First-principles data

PtSb2 (platinum diantimonide) in Pnnm, orthorhombic | r²SCAN | g(E_F) 0.17 per eV per atom